DFT results

We ran rev-vdW-DF2 on AlI<sub>3</sub>* → AlI<sub>2</sub>* + I* on NiAl(110) (Al/Ni-terminated) with 1.2 nm⁻² of preadsorbed 1,4-diisopropyl-1,4-diazabutadiene (1.64 nm² cell, iPr-dad: 1,4-diisopropyl-1,4-diazabutadiene) (remark: an earlier saddle may be higher) and found that its transition-state Al–I bond length for the bond being broken is 4.30 Å, its magnitude of the TS imaginary frequency with the slab atoms held fixed is 15 cm-1, its net Bader charge of the adsorbate at the transition state is -0.17 e and its zero-point vibrational energy correction to the forward reaction barrier is 0.00 eV.

When the reaction AlCpI* → Al(Cp)* + I* on Al-terminated Ni2Al3(10-11) is calculated with rev-vdW-DF2, the transition-state Al–I bond length for the bond being broken is 3.90 Å, the magnitude of the TS imaginary frequency with the slab atoms held fixed is 7 cm-1, the net Bader charge of the adsorbate at the transition state is -1.85 e and the zero-point vibrational energy correction to the forward reaction barrier is -0.01 eV.

When the reaction Al(hfac)I2* → Al(hfac)I* + I* on Al/Cu-terminated θ-CuAl2(101) (hfac: hexafluoroacetylacetonate) is calculated with rev-vdW-DF2, the transition-state Al–I bond length for the bond being broken is 3.83 Å, the magnitude of the TS imaginary frequency with the slab atoms held fixed is 22 cm-1, the net Bader charge of the adsorbate at the transition state is -1.44 e and the zero-point vibrational energy correction to the forward reaction barrier is 0.00 eV.